Simulation summary

We ran DFT-r2SCAN on Zr12TiIn3 in P4/mmm, No. 123 and found that its incompressibility is 99 GPa.